Computed values

Mg2Cd2TeS3 (space group Cm)
functional: r2SCAN
G$_H$: 17.35 GPa
VRH-averaged elastic modulus E: 46.97 GPa
alloy formation enthalpy from the Cm parent compounds MgCdTe$_2$ and MgCdS$_2$: 51.13 meV atom⁻¹
VRH Poisson's ratio: 0.353
longitudinal wave speed c$_L$ in a polycrystal: 4.422 km s⁻¹
aggregate shear-wave velocity V$_S$: 2.106 km s⁻¹

RbKNaSb (space group P-3m1)
functional: MACE-MPA-0 (machine-learned potential)
G$_H$: 8.38 GPa
VRH-averaged elastic modulus E: 20.54 GPa
stiffness matrix element C11: 30.24 GPa
stiffness matrix element C12: 10.76 GPa
stiffness matrix element C13: 5.47 GPa
stiffness matrix element C33: 16.07 GPa

RuNi$_2$Pt$_2$Pd (space group I$\bar{4}$m2, no. 119)
functional: PET-OMat-S (machine-learned potential)
G$_H$: 87.49 GPa
VRH-averaged elastic modulus E: 231.2 GPa
highest zone-center phonon frequency of the computed cell: 230.2 cm⁻¹
alloy formation enthalpy from the P4/mmm parent compounds RuPt$_4$Pd and RuNi$_4$Pd: -38.48 meV atom⁻¹
VRH Poisson's ratio: 0.321
longitudinal wave speed c$_L$ in a polycrystal: 4.800 km s⁻¹

Ti$_4$IrRh (space group P4/mmm, no. 123)
functional: PET-OMAD-S (machine-learned potential)
G$_H$: 74.56 GPa
VRH-averaged elastic modulus E: 194.4 GPa
stiffness matrix element C11: 233.8 GPa
stiffness matrix element C12: 149.9 GPa
stiffness matrix element C13: 121.1 GPa
stiffness matrix element C33: 236.7 GPa

Mg2Cd2Se3Te (space group C2)
functional: MACE-MPA-0 (machine-learned potential)
G$_H$: 14.64 GPa
VRH-averaged elastic modulus E: 39.10 GPa
VRH Poisson's ratio: 0.336

Pb$_4$SeTe$_2$S (space group Cmmm, no. 65)
functional: r2SCAN
G$_H$: 27.43 GPa
VRH-averaged elastic modulus E: 68.78 GPa
VRH Poisson's ratio: 0.254
longitudinal wave speed c$_L$ in a polycrystal: 3.260 km s⁻¹
aggregate shear-wave velocity V$_S$: 1.872 km s⁻¹
Debye temperature Θ$_D$ from the average sound velocity: 195.6 K

Rb2MgCrH6 (space group P-3m1)
functional: HSE06
G$_H$: 11.82 GPa
VRH-averaged elastic modulus E: 29.64 GPa
stiffness matrix element C11: 34.16 GPa
stiffness matrix element C12: 11.24 GPa
stiffness matrix element C13: -0.46 GPa
stiffness matrix element C33: 104.9 GPa

RbTlIn$_2$I$_4$ (space group P2/m, no. 10)
functional: PBEsol0+SOC
G$_H$: 6.17 GPa
VRH-averaged elastic modulus E: 16.39 GPa
VRH Poisson's ratio: 0.328
longitudinal wave speed c$_L$ in a polycrystal: 2.195 km s⁻¹
aggregate shear-wave velocity V$_S$: 1.111 km s⁻¹
Debye temperature Θ$_D$ from the average sound velocity: 106.2 K

LaZrTe3 (space group C2/m)
functional: PET-MAD-S 1.6 (machine-learned potential)
G$_H$: 28.42 GPa
VRH-averaged elastic modulus E: 71.12 GPa
VRH Poisson's ratio: 0.251
longitudinal wave speed c$_L$ in a polycrystal: 3.653 km s⁻¹
aggregate shear-wave velocity V$_S$: 2.106 km s⁻¹
Debye temperature Θ$_D$ from the average sound velocity: 219.8 K

Nb4WAl (space group C2/m)
functional: PET-OMat-S (machine-learned potential)
G$_H$: 48.90 GPa
VRH-averaged elastic modulus E: 133.6 GPa
highest zone-center phonon frequency of the computed cell: 293.3 cm⁻¹
VRH Poisson's ratio: 0.366
longitudinal wave speed c$_L$ in a polycrystal: 5.033 km s⁻¹
aggregate shear-wave velocity V$_S$: 2.315 km s⁻¹

Nb$_2$Co$_7$ (space group C2/m, no. 12)
functional: PET-OMat-S (machine-learned potential)
remark: doubtful
G$_H$: 66.90 GPa
VRH-averaged elastic modulus E: 179.3 GPa
VRH Poisson's ratio: 0.340
longitudinal wave speed c$_L$ in a polycrystal: 5.503 km s⁻¹
aggregate shear-wave velocity V$_S$: 2.709 km s⁻¹
Debye temperature Θ$_D$ from the average sound velocity: 394.4 K

Ni$_4$CuAg$_2$ (space group Cmcm, no. 63)
functional: EAM (force field)
G$_H$: 36.12 GPa
VRH-averaged elastic modulus E: 98.02 GPa
highest zone-center phonon frequency of the computed cell: 255.3 cm⁻¹
alloy formation enthalpy from the I4/mmm parent compounds Ni$_4$Cu$_3$ and Ni$_4$Ag$_3$: 29.32 meV atom⁻¹
VRH Poisson's ratio: 0.357
longitudinal wave speed c$_L$ in a polycrystal: 4.198 km s⁻¹

Sb$_2$Se$_3$S (space group Cm, no. 8)
functional: PET-OMat-S+D3(BJ) (machine-learned potential)
G$_H$: 15.98 GPa
VRH-averaged elastic modulus E: 40.89 GPa
highest zone-center phonon frequency of the computed cell: 299.7 cm⁻¹
alloy formation enthalpy from the C2/m parent compounds SbSe$_2$ and SbS$_2$: 1.702 meV atom⁻¹
VRH Poisson's ratio: 0.279

Bi$_4$SeS$_2$Te$_3$ (space group Pm, no. 6)
functional: PET-MAD-S 1.6+D3(BJ) (machine-learned potential)
G$_H$: 18.17 GPa
VRH-averaged elastic modulus E: 45.57 GPa
highest zone-center phonon frequency of the computed cell: 238.1 cm⁻¹
alloy formation enthalpy from the R3m parent compounds Bi$_4$Se$_3$Te$_3$ and Bi$_4$S$_3$Te$_3$: 0.751 meV atom⁻¹
VRH Poisson's ratio: 0.254

Sr$_3$Tl$_6$AsP$_5$ (space group Cm, no. 8)
functional: PET-OMAD-S (machine-learned potential)
G$_H$: 26.00 GPa
VRH-averaged elastic modulus E: 65.21 GPa
highest zone-center phonon frequency of the computed cell: 267.1 cm⁻¹
alloy formation enthalpy from the R$\bar{3}$m parent compounds SrTl$_2$As$_2$ and SrTl$_2$P$_2$: 0.895 meV atom⁻¹
VRH Poisson's ratio: 0.254
longitudinal wave speed c$_L$ in a polycrystal: 3.377 km s⁻¹

CaMg$_8$Rh$_4$ (space group I4/mmm, no. 139)
functional: HSE06
G$_H$: 33.50 GPa
VRH-averaged elastic modulus E: 87.72 GPa
stiffness matrix element C11: 149.5 GPa
stiffness matrix element C12: 40.32 GPa
stiffness matrix element C13: 36.01 GPa
stiffness matrix element C33: 166.1 GPa

Ba$_2$Ag$_3$In$_6$ (space group P$\bar{6}$2m, no. 189)
functional: PET-OMAD-S (machine-learned potential)
G$_H$: 16.59 GPa
VRH-averaged elastic modulus E: 44.32 GPa
stiffness matrix element C11: 71.26 GPa
stiffness matrix element C12: 36.86 GPa
stiffness matrix element C13: 32.79 GPa
stiffness matrix element C33: 59.75 GPa

Cr4Ru8Be3Sn (space group Pm-3m)
functional: MACE-MPA-0 (machine-learned potential)
G$_H$: 88.87 GPa
VRH-averaged elastic modulus E: 232.8 GPa
highest zone-center phonon frequency of the computed cell: 373.6 cm⁻¹
alloy formation enthalpy from the Fm$\bar{3}$m parent compounds CrRu$_2$Sn and CrRu$_2$Be: 43.74 meV atom⁻¹
VRH Poisson's ratio: 0.310
longitudinal wave speed c$_L$ in a polycrystal: 5.819 km s⁻¹

SnGe$_2$SiSe$_4$S$_4$ (space group P2, no. 3)
functional: HSE06
G$_H$: 13.18 GPa
VRH-averaged elastic modulus E: 32.15 GPa
alloy formation enthalpy from the P2 parent compounds SnGe$_2$SiSe$_8$ and SnGe$_2$SiS$_8$: 5.221 meV atom⁻¹
VRH Poisson's ratio: 0.220
longitudinal wave speed c$_L$ in a polycrystal: 3.140 km s⁻¹
aggregate shear-wave velocity V$_S$: 1.882 km s⁻¹

Ag$_3$SiTe$_4$ (space group Pmn2$_1$, no. 31)
functional: MACE-MPA-0 (machine-learned potential)
G$_H$: 8.44 GPa
VRH-averaged elastic modulus E: 23.37 GPa
VRH Poisson's ratio: 0.384
longitudinal wave speed c$_L$ in a polycrystal: 2.818 km s⁻¹
aggregate shear-wave velocity V$_S$: 1.224 km s⁻¹
Debye temperature Θ$_D$ from the average sound velocity: 130.0 K

Sn$_2$PbCdTe$_4$ (space group Cmmm, no. 65)
functional: PET-OMAD-S (machine-learned potential)
G$_H$: 20.11 GPa
VRH-averaged elastic modulus E: 52.22 GPa
highest zone-center phonon frequency of the computed cell: 122.5 cm⁻¹
alloy formation enthalpy from the Cmmm parent compounds Pb$_3$CdTe$_4$ and Sn$_3$CdTe$_4$: -5.445 meV atom⁻¹
VRH Poisson's ratio: 0.299
longitudinal wave speed c$_L$ in a polycrystal: 3.100 km s⁻¹

Ag2HgSnS2Se2 (space group Fmm2)
functional: SevenNet-0 (machine-learned potential)
G$_H$: 4.82 GPa
VRH-averaged elastic modulus E: 13.92 GPa
VRH Poisson's ratio: 0.446

HfSb (space group P2$_1$3, no. 198)
functional: PET-OMat-S (machine-learned potential)
G$_H$: 43.99 GPa
VRH-averaged elastic modulus E: 116.1 GPa
stiffness matrix element C11: 195.9 GPa
stiffness matrix element C12: 62.93 GPa
stiffness matrix element C44: 33.17 GPa
VRH Poisson's ratio: 0.320

Co$_2$PdSe$_4$ (space group C2/m, no. 12)
functional: PET-OMat-S (machine-learned potential)
G$_H$: 28.96 GPa
VRH-averaged elastic modulus E: 77.23 GPa
highest zone-center phonon frequency of the computed cell: 246.3 cm⁻¹
alloy formation enthalpy from the C2/m parent compounds Pd$_3$Se$_4$ and Co$_3$Se$_4$: -15.71 meV atom⁻¹
VRH Poisson's ratio: 0.333
longitudinal wave speed c$_L$ in a polycrystal: 4.036 km s⁻¹

Ag$_3$InAl$_2$Se$_6$ (space group I$\bar{4}$, no. 82)
functional: PBEsol
G$_H$: 16.70 GPa
VRH-averaged elastic modulus E: 45.77 GPa
stiffness matrix element C11: 74.88 GPa
stiffness matrix element C12: 52.25 GPa

Hf$_3$Zr$_4$TaN$_8$ (space group P3m1, no. 156)
functional: PET-OMat-S (machine-learned potential)
G$_H$: 142.2 GPa
VRH-averaged elastic modulus E: 358.3 GPa
stiffness matrix element C11: 462.7 GPa
stiffness matrix element C12: 144.4 GPa
stiffness matrix element C13: 134.4 GPa
stiffness matrix element C33: 483.1 GPa

Pd$_2$Mn$_2$PtNi$_2$ (space group Amm2, no. 38)
functional: MACE-MPA-0 (machine-learned potential)
remark: not the ground state
G$_H$: 55.58 GPa
VRH-averaged elastic modulus E: 148.8 GPa
highest zone-center phonon frequency of the computed cell: 249.9 cm⁻¹
VRH Poisson's ratio: 0.338
longitudinal wave speed c$_L$ in a polycrystal: 4.584 km s⁻¹
aggregate shear-wave velocity V$_S$: 2.265 km s⁻¹

CoPt$_2$O$_6$ (space group P$\bar{3}$1m, no. 162)
functional: PET-OMat-S (machine-learned potential)
G$_H$: 56.10 GPa
VRH-averaged elastic modulus E: 147.4 GPa
stiffness matrix element C11: 256.8 GPa
stiffness matrix element C12: 119.8 GPa
stiffness matrix element C13: 89.36 GPa
stiffness matrix element C33: 144.7 GPa

Ta$_6$RhPt$_5$ (space group Immm, no. 71)
functional: PET-OMat-S (machine-learned potential)
G$_H$: 112.7 GPa
VRH-averaged elastic modulus E: 291.1 GPa
VRH Poisson's ratio: 0.291
longitudinal wave speed c$_L$ in a polycrystal: 4.567 km s⁻¹
aggregate shear-wave velocity V$_S$: 2.479 km s⁻¹
Debye temperature Θ$_D$ from the average sound velocity: 324.6 K

Y$_2$MnAsO$_8$ (space group I$\bar{4}$m2, no. 119)
functional: PET-OMat-S (machine-learned potential)
G$_H$: 52.79 GPa
VRH-averaged elastic modulus E: 138.2 GPa
stiffness matrix element C11: 205.4 GPa
stiffness matrix element C12: 40.97 GPa
stiffness matrix element C13: 83.14 GPa
stiffness matrix element C33: 289.5 GPa

LaScCu₄ (space group P6/mmm, no. 191)
functional: PET-OMAD-S (machine-learned potential)
remark: doubtful: it relaxed to a cell whose proportions differ from the given one's by over 8%
G$_H$: 19.01 GPa
VRH-averaged elastic modulus E: 52.73 GPa
stiffness matrix element C11: 143.0 GPa
stiffness matrix element C12: 83.77 GPa
stiffness matrix element C13: 49.22 GPa
stiffness matrix element C33: 88.23 GPa

InBiS$_2$ (space group C2/m, no. 12)
functional: SevenNet-l3i5 (machine-learned potential)
G$_H$: 12.45 GPa
VRH-averaged elastic modulus E: 34.52 GPa
VRH Poisson's ratio: 0.386
longitudinal wave speed c$_L$ in a polycrystal: 3.327 km s⁻¹
aggregate shear-wave velocity V$_S$: 1.433 km s⁻¹
Debye temperature Θ$_D$ from the average sound velocity: 161.6 K